DFT results

| compound | space group | method | result |
|---|---|---|---|
| TaRhIrCu | F4̄3m, cubic | DFT-r2SCAN | avg. Bader charge (Ta) 1.65 e; avg. Bader charge (Rh) -0.63 e; avg. Bader charge (Ir) -1.15 e; avg. Bader charge (Cu) 0.13 e |
| PbZrO₃ | R3̄c, rhombohedral | DFT-r2SCAN | avg. Bader charge (Pb) 1.39 e; avg. Bader charge (Zr) 2.67 e; avg. Bader charge (O) -1.35 e |
| VZnAl2 | I-4m2 | DFT-r2SCAN | avg. Bader charge (V) 0.28 e; avg. Bader charge (Zn) -0.97 e; avg. Bader charge (Al) 0.35 e |
| CsC₂O₂ | C2/m, monoclinic | DFT-r2SCAN | avg. Bader charge (Cs) 0.91 e; avg. Bader charge (C) 0.84 e; avg. Bader charge (O) -1.30 e |